Computed values

When the 72 In atoms in amorphous In2O3 (defect-free, quenched sample 1) is calculated with r2SCAN (remark: such values missed their lab check, which had only other elements; a learned potential made the glass), the absolute indium-115 quadrupolar coupling C_Q averaged over all indium atoms is 198 MHz, the mean absolute ¹¹⁵In quadrupolar coupling constant C_Q over the 35 sites coordinated by 5 O atoms is 214 MHz and the mean absolute ¹¹⁵In quadrupolar coupling constant C_Q over the 35 sites coordinated by 6 O atoms is 185 MHz. We ran PBEsol on wz-Al0.75Sc0.25N with Zr and compensating vacancies on 6.25% and 2.08% of the cation lattice sites, respectively (stress-free, one quasi-random Al32Sc12Zr3N48 cell) (remark: not checked against measurements) and found that its a-axis length is 3.284 Å and its cell length c is 4.908 Å. When a Ga-on-N antisite (Ga_N) in wurtzite gallium mononitride (space group P6_3mc, hexagonal) (net spin 0 μB at charge +4 and 1 μB at charge +3) is calculated with DD-r2SCAN (remark: one charge is never the lowest (negative U); such values missed their lab check), the vertical emission energy for recombination of a conduction band electron with the defect in charge state +4 is 1.77 eV, the optical ionization energy (vertical) for electron detrapping from charge +3 is 3.22 eV, the vertical emission energy for radiative hole capture at charge state +3 is 0.47 eV and the vertical optical ionization energy, hole to the valence band, initial charge state +4 is 1.92 eV. When the reaction N-H* + HfCl4 → N-HfCl3* + HCl at a full inhibitor layer of acetylacetone (enol) (bound by Hacac + NH2* → C5H7O2* + NH3; 3.4 per nm²) on amorphous Si3N4, surface groups: 4.3 NH2/nm² + 4.3 NH/nm² (1.16 nm² cell) is calculated with r2SCAN+rVV10 (remark: not checked against measurements; an unconfirmed saddle; its edge-sharing tetrahedra may be unusually reactive; one patch of a glass that a learned potential made; the slab has a lower form), the transition-state energy relative to the separated reactants is 1.61 eV, the activation energy E_a referenced to the adsorbed state is 3.08 eV and the shift of the transition-state energy by the inhibitor, inhibited less uninhibited surface, each at its best site is 2.90 eV. When an O atom (neighbours Ga at 1.93 Å (which has 4 O), Zn at 1.96 Å (3 O), In at 2.13 Å (5 O), In at 2.48 Å (5 O); 2.03 Å from the defect) at an O vacancy (charge +2; the missing O was bonded to 2 In and 1 Zn; nearest metals In at 1.9 Å, In at 2.3 Å, Zn at 2.4 Å, Ga at 3.4 Å and Ga at 3.5 Å) in amorphous InGaZnO4 is calculated with LAK with a full core hole on r2SCAN geometries (remark: such values missed their lab check; a learned potential made the glass; includes a lasting rearrangement of the glass), the O K-edge absorption onset shift relative to the same atom without the defect is 0.10 eV and the defect-induced shift of the same atom's O K-edge absorption centroid is -0.26 eV. We ran r2SCAN+rVV10 on interstitial Ni in alpha-GeTe (space group R3m) and found that its d_min(Ni–Ge), q = 0 is 2.32 Å. When gaseous GaHFCl (name: chlorofluorohydridogallium) is calculated with ωB97M-V//ωB97X-D3(BJ), the Cl 3p AO contribution to the ionized MO (vertical ionization) is 84 %, the H 1s AO contribution to the ionized MO (vertical ionization) is 9 % and the √⟨r²⟩ of the orbital emptied upon vertical ionization is 1.6 Å. We ran HSE06 on r2SCAN geometries on an In atom (bonded to 6 O at 2.05 to 2.27 Å) in amorphous InGaZnO_x (In/Ga/Zn molar ratio 4/1/1) (defect-free, quenched sample 2) (remark: such values missed their lab check, which had only other elements; a learned potential made the glass) and found that its quadrupole coupling constant C_Q of ¹¹⁵In is -141 MHz. When gaseous SiClBr3 (name: tribromochlorosilane) is calculated with B2GP-PLYP-D3(BJ)//ωB97X-D3(BJ), the first vertical ionization energy is 10.65 eV and the IP_ad is 10.35 eV. We ran PBEsol on r2SCAN geometries on Sb interstitial in a-Si2N2O (charge +2, Fermi level at mid-gap, mean over cells' lowest sites) (remark: not checked against measurements; a learned potential made the glass; the guest binds to a flaw of the glass in some cells; this method may prefer other sites) and found that its solution energy relative to bulk Sb is 3.71 eV and its solution energy (atomic Sb reference) is 0.61 eV. When an inhibitor layer of 1,2,4-triazole (bound by triazole → C2H3N3*) on clean (0001) facet of Ru (1.57 nm² cell) is calculated with RPBE//r2SCAN+rVV10 (remark: r2SCAN+rVV10 missed its lab check on layers' densities and losses), the stepwise reaction energy per added molecule for a coverage increase from 3.8 to 4.4 molecules/nm² is -0.43 eV. We ran LC-ωPBE-D3(BJ)/SMD//B3LYP-D4 on the aqueous cleavage of the Sb-O bond of Sb(OH)2-OSb(OH)2 (a cluster model of the native oxide of a III-V compound of Sb) by HCl (3 further explicit waters, etchant at 1 mol/L, its parts already together, associative path) (remark: this method missed its lab check) and found that its overall free-energy barrier ΔG‡ (25 °C, largest climb from the reactants or any earlier minimum, even an off-pathway one) is 25.4 kJ mol⁻¹ and its log10 of the per-bond transition state theory rate in s⁻¹ at 25 °C with 1 M preformed etchant complex is 8.3.